rev-vdW-DF2 gives CH3C(O)CO adsorbed on the Cu (111) facet a d(O_ads–Cu_surf), shortest of 2.07 Å, a d(C_ads–Cu_surf), shortest of 2.04 Å, a longest C–H bond in the adsorbed species of 1.10 Å, an intramolecular C–C bond length of the adsorbed species of 1.49 Å and a longest C–O bond in the adsorbed species of 1.28 Å.